Simulation summary

1. Sn(SO3)2 (P21/c, #14): r2SCAN max. polar LO freq. 1048 cm-1
2. NbFe6Ge6 (P6/mmm, #191): PBEsol ρa(300 K) 200 uOhm cm, ρc(300 K) 250 uOhm cm
3. Ag2SnSiTe4 (Fmm2, #42): r2SCAN+rVV10 F_vib(50 K) 20 meV/atom, F_vib(100 K) 11 meV/atom, F_vib(200 K) -21 meV/atom, F_vib(298 K) -64 meV/atom, F_vib(600 K) -240 meV/atom, F_vib(1000 K) -534 meV/atom
4. double perovskite Ba2YBiO6 (Fm-3m, #225): r2SCAN orientationally averaged clamped-ion permittivity 4.31